Simulation summary

compound, case, functional, remark, result
O at the Cu(111)/3C-SiC(111) coincidence interface with Si-terminated SiC, "area per solute 0.72 nm², supercell with 13:9 surface cells, rotation angle 13.9°, in-plane strains in SiC of -1.4% and -1.4%", RPBE, "the same calculation in r2SCAN missed its lab check; an idealized interface, with no sites tried inside the SiC; the conductor would break within itself first", "Rice-Wang change in work of separation per solute atom, solute on the Cu fracture surface (negative if embrittling) 0.71 eV"
oxygen at the coincidence-lattice interface between the (111) face of Cu and the (0001) face of Ru, "one solute per 0.72 nm² of interface, lattice-matched at 13:12 surface cells with a 16.1° twist, mismatch strain of -2.7% and -2.7% taken up by Ru", GGA-PBEsol, "the same calculation in r2SCAN missed its lab check; an idealized interface, with no sites tried inside the Ru; the conductor would break within itself first", "Rice-Wang change in work of separation per solute atom, solute on the Ru fracture surface (negative if embrittling) -2.33 eV"
interstitial H at the metastable form of the coincidence interface of C54 TiSi2(001) with N-terminated wurtzite AlN(000-1), "one solute in every 0.79 nm², 4:9 surface cells coincident, 0.1° twist, AlN lattice strained by 2.5% and 1.9%, axes ordered from a (shortest) to c (longest)", RPBE, "the same calculation in r2SCAN missed its lab check; an idealized interface, with no sites tried inside the AlN; the clean interface may be only metastable; the conductor would break within itself first", "Rice-Wang strengthening energy per solute atom (positive = strengthening, negative = embrittling), solute remaining on the TiSi₂ surface -0.09 eV"
P_Al at the Σ3 (112)[11̄0] STGB in CsCl-type IrAl, solute concentration at the boundary of 1 atom/0.88 nm², GGA-PBEsol, not checked against measurements, "Rice-Wang embrittlement energy per solute atom, signed negative for embrittlers and positive for cohesion enhancers, solute at its lowest-energy site on either fracture surface -2.06 eV"
Sc-site Cl at the [001] symmetric tilt Σ5 (210) boundary in the L1₂ intermetallic Al₃Sc, solute concentration at the boundary of 1 atom/1.12 nm², RPBE, not checked against measurements, "Rice-Wang ΔW_sep per solute, no solute migration to a better surface site after cleavage (< 0 embrittling) -2.44 eV"
manganese at the coincidence-lattice interface between Cu(111) and the N-terminated (0001̄) face of wurtzite-structure AlN, "area per solute 0.72 nm², supercell with 13:9 surface cells, rotation angle 13.9°, in-plane strains in AlN of -2.2% and -2.2%", RPBE, "the same calculation in r2SCAN missed its lab check; an idealized interface, with no sites tried inside the AlN; the fracture surfaces are metastable; the conductor would break within itself first; includes a transfer of charge that parted faces wouldn't have", "Rice-Wang strengthening energy per solute atom (positive = strengthening, negative = embrittling), solute remaining on the AlN surface -1.65 eV"
Mo-doped (112̄3)[11̄00] symmetric tilt GB in hcp Ru, solute concentration at the boundary of 1 atom/0.83 nm², r²SCAN, only its sign was checked against measurements; the host has moments that may be an artifact, "Rice-Wang embrittlement energy per solute atom, signed negative for embrittlers and positive for cohesion enhancers, solute at its lowest-energy site on either fracture surface 0.05 eV; areal change in separation energy caused by the solute, for the most favorable site on either fracture surface 0.01 J/m²"
sigma-5 (310)[001] symmetric tilt grain boundary in fcc Cu with B impurity, solute concentration at the boundary of 1 atom/0.81 nm², RPBE, only its sign in r2SCAN was checked against measurements, "Rice-Wang embrittlement energy per solute atom, signed negative for embrittlers and positive for cohesion enhancers, solute at its lowest-energy site on either fracture surface 0.57 eV"
Ru at the coincidence interface of Cu(111) with Ti-terminated TiN(111), "one solute atom per 0.66 nm², matched at 4:3 surface cells, rotated by 30°, TiN strained by -2.4% and -2.4%", r²SCAN, "this method missed its lab check; an idealized interface, with no sites tried inside the TiN; the conductor would break within itself first", "Rice-Wang strengthening energy per solute atom (positive = strengthening, negative = embrittling), solute remaining on the TiN surface 0.25 eV; change in Griffith work of interfacial separation due to the solute, per unit area, solute on the TiN free surface after cleavage 0.06 J/m²"
interstitial N at the coincidence interface of NiAl(110) with Si-terminated 3C-SiC(111), "area per solute 1.16 nm², supercell with 10:14 surface cells, rotation angle 10.9°, in-plane strains in SiC of 1.4% and -0.6%", GGA-PBEsol, "the same calculation in r2SCAN missed its lab check; an idealized interface, with no sites tried inside the SiC; includes a transfer of charge that parted faces wouldn't have", "Rice-Wang strengthening energy per solute atom (positive = strengthening, negative = embrittling), solute remaining on the SiC surface -0.40 eV"
sigma-5 (310)[001] symmetric tilt grain boundary in fcc Ir with Co impurity, solute concentration at the boundary of 1 atom/0.94 nm², GGA-PBEsol, only its sign in r2SCAN was checked against measurements, "Rice-Wang ΔW_sep per solute, no solute migration to a better surface site after cleavage (< 0 embrittling) 0.36 eV"
S occupying a Si site at the coincidence-site-lattice Σ5 (210)[001] symmetric tilt boundary in fluorite NiSi₂, solute concentration at the boundary of 1 atom/1.30 nm², r²SCAN, not checked against measurements; the cut leaves faces that lie above the crystal's plain ones, "Rice-Wang embrittlement energy per solute atom, signed negative for embrittlers and positive for cohesion enhancers, solute at its lowest-energy site on either fracture surface -1.70 eV; areal change in separation energy caused by the solute, for the most favorable site on either fracture surface -0.21 J/m²; E_seg^FS (substitutional in bulk NiSi₂ → lowest-energy site on either fracture surface, negative = bound) -2.81 eV"
Mg on the Ni site at the (110) twin boundary in MnP-type NiSi, solute concentration at the boundary of 1 atom/0.68 nm², RPBE, not checked against measurements; the fracture surfaces are metastable, "Rice-Wang embrittlement energy per solute atom, signed negative for embrittlers and positive for cohesion enhancers, solute at its lowest-energy site on either fracture surface -1.95 eV"
P substituting for W at the (114)[1-10] symmetric tilt grain boundary in C11b WSi2, one solute atom per 0.82 nm², GGA-PBEsol, not checked against measurements, "Rice-Wang embrittlement energy per solute atom, signed negative for embrittlers and positive for cohesion enhancers, solute at its lowest-energy site on either fracture surface -2.41 eV"
Ti_Ni at the Σ3 (112)[11̄0] STGB in CsCl-type NiAl, solute concentration at the boundary of 1 atom/0.80 nm², r²SCAN, not checked against measurements, "Rice-Wang embrittlement energy per solute atom, signed negative for embrittlers and positive for cohesion enhancers, solute at its lowest-energy site on either fracture surface -0.60 eV; areal change in separation energy caused by the solute, for the most favorable site on either fracture surface -0.12 J/m²; E_seg^FS (substitutional in bulk NiAl → lowest-energy site on either fracture surface, negative = bound) -1.26 eV"
Sc at the Σ11 (113)[1-10] symmetric tilt grain boundary in fcc Rh, one solute atom per 0.84 nm², GGA-PBEsol, only its sign in r2SCAN was checked against measurements, "Rice-Wang embrittlement energy per solute atom, signed negative for embrittlers and positive for cohesion enhancers, solute at its lowest-energy site on either fracture surface -0.52 eV"
interstitial N at the coincidence interface of tetragonal MoSi2(110) with Si-terminated 3C-SiC(111), "one solute atom per 0.71 nm², matched at 4:9 surface cells, rotated by 0.1°, SiC strained by -2% and -2.3%", RPBE, "the same calculation in r2SCAN missed its lab check; an idealized interface, with no sites tried inside the SiC; includes a transfer of charge that parted faces wouldn't have", "Rice-Wang strengthening energy per solute atom (positive = strengthening, negative = embrittling), solute remaining on the SiC surface -0.28 eV"
aluminum segregated at the Mo(110)∥Si-terminated 3C-SiC(111) coincidence interface, "area per solute 0.84 nm², supercell with 6:5 surface cells, rotation angle 19.5°, in-plane strains in SiC of 2.3% and 0.2%", r²SCAN, "this method missed its lab check; an idealized interface, with no sites tried inside the SiC", "Rice-Wang change in work of separation per solute atom, solute on the Mo fracture surface (negative if embrittling) -1.07 eV; W_sep(segregated) − W_sep(clean), solute on the Mo free surface -0.20 J/m²"
B in an interstitial site of the Σ3 (112)[11̄0] symmetrical tilt boundary in CsCl-structured RhAl, solute concentration at the boundary of 1 atom/0.87 nm², r²SCAN, not checked against measurements, "Rice-Wang embrittlement energy per solute atom, signed negative for embrittlers and positive for cohesion enhancers, solute at its lowest-energy site on either fracture surface -1.67 eV; areal change in separation energy caused by the solute, for the most favorable site on either fracture surface -0.31 J/m²; surface segregation energy from an interstitial site in bulk RhAl, solute at its most stable site on either fracture surface (negative if bound) -4.02 eV"
substitutional As on the Si site at the Si-terminated CoSi₂(111)/Ru(0001) coincidence interface, "one solute per 0.86 nm² of interface, lattice-matched at 7:13 surface cells with a 5.2° twist, mismatch strain of 2% and 2% taken up by Ru", r²SCAN, "this method missed its lab check; an idealized interface, with no sites tried inside the Ru; the conductor would break within itself first", "Rice-Wang strengthening energy per solute atom (positive = strengthening, negative = embrittling), solute remaining on the CoSi₂ surface -1.24 eV; change in Griffith work of interfacial separation due to the solute, per unit area, solute on the CoSi₂ free surface after cleavage -0.23 J/m²"
B at the coherent interface of Rh(111) with Ru(0001), "one solute atom per 0.75 nm², matched at 1:1 surface cells, rotated by 0°, Ru strained by -0.6% and -0.6%", RPBE, "the same calculation in r2SCAN missed its lab check; an idealized interface, with no sites tried inside the Ru; the conductor would break within itself first", "Rice-Wang change in work of separation per solute atom, solute on the Ru fracture surface (negative if embrittling) 0.31 eV"
Cl substituting for Ru at the Σ7 (321)[-111] symmetric tilt grain boundary in CsCl-type RuAl, one solute atom per 1.00 nm², r²SCAN, not checked against measurements; the host has moments that may be an artifact, "Rice-Wang embrittlement energy per solute atom, signed negative for embrittlers and positive for cohesion enhancers, solute at its lowest-energy site on either fracture surface -3.76 eV; areal change in separation energy caused by the solute, for the most favorable site on either fracture surface -0.60 J/m²; E_seg^FS (substitutional in bulk RuAl → lowest-energy site on either fracture surface, negative = bound) -5.40 eV"
interstitial O at the coincidence interface of Al3Sc(111) with N-terminated TiN(111), "one solute atom per 0.87 nm², matched at 1:4 surface cells, rotated by 0°, TiN strained by -3.4% and -3.4%", r²SCAN, "this method missed its lab check; an idealized interface, with no sites tried inside the TiN; the fracture surfaces are metastable; the conductor would break within itself first", "Rice-Wang strengthening energy per solute atom (positive = strengthening, negative = embrittling), solute remaining on the TiN surface 3.86 eV; change in Griffith work of interfacial separation due to the solute, per unit area, solute on the TiN free surface after cleavage 0.71 J/m²"
Fe at the Σ9 (114)[1-10] symmetric tilt grain boundary in bcc Mo, one solute atom per 0.84 nm², GGA-PBEsol, only its sign in r2SCAN was checked against measurements, "Rice-Wang ΔW_sep per solute, no solute migration to a better surface site after cleavage (< 0 embrittling) 0.46 eV"
W segregant at the N-terminated Rh(111)/TiN(111) coincidence interface, "area per solute 1.00 nm², supercell with 16:13 surface cells, rotation angle 13.9°, in-plane strains in TiN of -0.4% and -0.4%", GGA-PBEsol, "the same calculation in r2SCAN missed its lab check; an idealized interface, with no sites tried inside the TiN", "Rice-Wang change in work of separation per solute atom, solute on the Rh fracture surface (negative if embrittling) 0.04 eV"
interstitial F at the coincidence interface of Al-terminated θ-CuAl2(001) with two sheets of graphene, "one solute atom per 1.08 nm², matched at 3:20 surface cells, rotated by 15°, graphene strained by 3.5% and -0.4%", rev-vdW-DF2, "the same calculation in r2SCAN missed its lab check; an idealized interface, with no sites tried inside the graphene", "Rice-Wang strengthening energy per solute atom (positive = strengthening, negative = embrittling), solute remaining on the CuAl₂ surface -0.10 eV"
Th segregant at the N-terminated Ir(111)/WC-type TaN(0001) coincidence interface, "area per solute 1.02 nm², supercell with 16:13 surface cells, rotation angle 13.9°, in-plane strains in TaN of 2.7% and 2.7%", GGA-PBEsol, "the same calculation in r2SCAN missed its lab check; an idealized interface, with no sites tried inside the TaN; the fracture surfaces are metastable", "Rice-Wang strengthening energy per solute atom (positive = strengthening, negative = embrittling), solute remaining on the TaN surface -0.42 eV"
interstitial N at the coincidence interface of NiAl(110) with bcc Ta(110), "one solute per 0.70 nm² of interface, lattice-matched at 2:3 surface cells with a 0° twist, mismatch strain of 0.1% and 0.1% taken up by Ta", RPBE, "the same calculation in r2SCAN missed its lab check; an idealized interface, with no sites tried inside the Ta; the conductor would break within itself first", "Rice-Wang change in work of separation per solute atom, solute on the Ta fracture surface (negative if embrittling) -0.55 eV"
B substituting for Si at the Σ9 (221)[1-10] symmetric tilt grain boundary in fluorite CoSi2, solute concentration at the boundary of 1 atom/1.27 nm², RPBE, not checked against measurements, "Rice-Wang ΔW_sep per solute, no solute migration to a better surface site after cleavage (< 0 embrittling) 0.65 eV"
"TiSi₂ (Strukturbericht C54), (131) twin boundary, Al on Si site", "boundary solute density of one atom per 0.73 nm², a, b and c assigned from shortest to longest axis", r²SCAN, not checked against measurements, "Rice-Wang embrittlement energy per solute atom, signed negative for embrittlers and positive for cohesion enhancers, solute at its lowest-energy site on either fracture surface -0.19 eV; areal change in separation energy caused by the solute, for the most favorable site on either fracture surface -0.04 J/m²; E_seg^FS (substitutional in bulk TiSi₂ → lowest-energy site on either fracture surface, negative = bound) -0.40 eV"
interstitial H at the coincidence interface of C54 TiSi2(001) with two sheets of graphene, "one solute atom per 0.59 nm², matched at 1:4 surface cells, rotated by 0.1°, graphene strained by -2.8% and -3.4%, with a the shortest axis and c the longest", rev-vdW-DF2, "the same calculation in r2SCAN missed its lab check; an idealized interface, with no sites tried inside the graphene", "segregation-induced change in the ideal work of separation per solute atom left on the graphene side (Rice-Wang, negative = embrittling) 1.65 eV"
"H in an interstice of the coincidence-type interphase boundary between (110)-oriented tetragonal MoSi₂ and (0001)-oriented, Ta-terminated WC-type TaN", "area per solute 0.71 nm², supercell with 4:9 surface cells, rotation angle 0.1°, in-plane strains in TaN of 2.8% and 2.5%", r²SCAN, "this method missed its lab check; an idealized interface, with no sites tried inside the TaN; the host has moments that may be an artifact; the conductor would break within itself first", "Rice-Wang strengthening energy per solute atom (positive = strengthening, negative = embrittling), solute remaining on the MoSi₂ surface -0.40 eV; change in Griffith work of interfacial separation due to the solute, per unit area, solute on the MoSi₂ free surface after cleavage -0.09 J/m²"